formula	space group	theory	result
zircon-type hafnium silicate	-	HSE06 with spin-orbit coupling where it matters, at 300 K	conduction-band DOS effective mass from HSE06 9.91 m_0
HfTi2N3	P-3m1	DFT-r2SCAN	modulus of rigidity 186 GPa; Young's modulus 456 GPa